An O atom (bonded to 1 In, 1 Ga and 1 Zn at 1.86 to 2.04 Å) in amorphous InGaZnO4 (cooled at 270 K/ps) (defect-free, quenched sample 5) was studied in HSE06 on r2SCAN geometries (remark: such values missed their lab check; a learned potential made the glass), where its ¹⁷O quadrupole coupling C_Q (eQV_zz/h) equals 4.73 MHz.